Calculated properties

ZrSi2 (#63), S_i center, another low site, S takes a site of Si and pushes that atom out, S next to 3 Si and 4 Zr, host Si displaced off the lattice sites, 0.42 Å from the nearest ideal Si site
functional: PBEsol on rescaled r²SCAN geometries
remark: not checked against measurements
energy relative to r2SCAN's most stable site (S next to 3 Si and 4 Zr, host Si displaced off the lattice sites), without zero-point energy: 0.09 eV

Ti2N (P42/mnm), interstitial Br, another low site, Br takes a site of N and pushes that atom out, Br next to 6 Ti, host N displaced off the lattice sites, 0.04 Å from the nearest ideal N site
functional: PBEsol on rescaled r²SCAN geometries
remark: not checked against measurements
energy relative to the most stable r2SCAN site (Br with 8 Ti and 4 N neighbors) excluding zero-point energy: -0.01 eV

NiAl (#221), I_i center, another low site, I takes a site of Al and pushes that atom out, I next to 8 Ni and 7 Al, one Al atom moved from its own site to a site of Ni, host Ni displaced off the lattice sites, 0.19 Å from the nearest ideal Al site
functional: PBEsol on rescaled r²SCAN geometries
remark: not checked against measurements; the lowest interstitial has a host atom off its site, which may take a high barrier to reach; the small cell strains the interstitial, raising its energy
energy relative to r2SCAN's most stable site (I next to 9 Ni and 6 Al, one Al atom moved onto a site of Ni, host Ni displaced off the lattice sites), without zero-point energy: 0.13 eV

TaB2 (#191), C_i center, another low site, C next to 2 B, 1.03 Å from the nearest ideal B site
functional: DFT-r2SCAN
remark: not checked against measurements; the real crystal is probably full of vacancies, unlike this ideal one
energy relative to r2SCAN's most stable site (C next to 2 B, host B displaced off the lattice sites), without zero-point energy: 0.19 eV

Au (Fm-3m), interstitial Cl, another low site, Cl next to 6 Au, 2.06 Å from the nearest ideal Au site
functional: DFT-r2SCAN
remark: not checked against measurements; the small cell strains the interstitial, raising its energy
energy relative to the most stable r2SCAN site (Cl with 4 Au neighbors) excluding zero-point energy: 0.23 eV

Mo3Si (#223), S_i center, another low site, S next to 1 Si and 4 Mo, 1.33 Å from the nearest ideal Si site
functional: RPBE on rescaled r²SCAN geometries
remark: not checked against measurements
energy relative to r2SCAN's most stable site (S next to 1 Si and 4 Mo, host Si displaced off the lattice sites), without zero-point energy: 0.05 eV

TiSi (#62), I_i center, another low site, I takes a site of Si and pushes that atom out, I next to 7 Ti and 4 Si, host Si displaced off the lattice sites, 0.10 Å from the nearest ideal Si site
functional: DFT-r2SCAN
remark: not checked against measurements; the lowest interstitial has a host atom off its site, which may take a high barrier to reach; the small cell strains the interstitial, raising its energy
relative energy E_rel with respect to the site most favoured by r2SCAN (I with 7 Ti and 4 Si neighbours, host Si pushed off its lattice site, no zero-point correction): 0.13 eV

Ta2N (#162), C_i center, another low site, C takes a site of N and pushes that atom out, C next to 6 Ta, host N displaced off the lattice sites, 0.04 Å from the nearest ideal N site
functional: RPBE on rescaled r²SCAN geometries
remark: not checked against measurements; the lowest interstitial has a host atom off its site, which may take a high barrier to reach
ΔE vs. r2SCAN ground-state site (C coordinated by 6 Ta, off-site host N), excl. ZPE: 0.07 eV